bare amorphous HfO2, reaction Ru(dmbd)(CO)3 → Ru(dmbd)(CO)2* + CO (Ru(dmbd)(CO)3 = tricarbonyl(2,3-dimethylbutadiene)ruthenium), 1.19 nm² cell / r2SCAN+rVV10 (remark: one patch of a glass that a learned potential made) / desorption energy of the gaseous by-product 0.08 eV
bare TiN(100), reaction GaMe3 → GaMe2* + Me* (GaMe3 = trimethylgallium) at a full inhibitor layer of butanethiol (bound by BuSH → C4H9S* + ½ H2; 5.6 per nm²), 1.78 nm² cell, gas at 10 Pa / transition-state theory on optB88-vdW//r2SCAN+rVV10 (remark: not checked against measurements; from a constrained structure, not a true saddle; its electronic state is in doubt; the inhibitors move aside, over an unknown barrier; the reference layer relaxed to a lower form; with estimated vibrations) / log10 of the rate constant from the adsorbed state in s⁻¹ at 250 °C -25.4
amorphous SiO2 film surface with an areal OH density of 4.1/nm², reaction [C4H10O2Si]H* + Ru(EtCp)2 → [C4H10O2Si]Ru(EtCp)* + EtCpH (Ru(EtCp)2 = bis(ethylcyclopentadienyl)ruthenium) at a full inhibitor layer of butyltrihydroxysilane (bound by Si(nBu)(OH)3 + H* → SiC4H11O2* + H2O; 2.8 per nm²), less one molecule per cell,, surface cell area 1.45 nm², p = 10 Pa / transition-state theory on r2SCAN+rVV10 (remark: not checked against measurements; an unconfirmed saddle; one patch of a glass that a learned potential made; the separated products may be too high; the slab has a lower form; with estimated vibrations) / log10 of the site-normalised net rate (s⁻¹) at 150 °C, parallel reactions not considered -17.0 / log10 of the site-normalised net rate (s⁻¹) at 250 °C, parallel reactions not considered -14.1 / log10 of the site-normalised net rate (s⁻¹) at 350 °C, parallel reactions not considered -12.3